DFT results

Compound & Space group & Case & Theory & Calculated bandgap energy [eV] \\
\hline
CoNi$_{3}$Cu$_{2}$(11$\bar{2}$0) & #156 & 3.7-Å-thick slab & HSE06 & 0.00 \\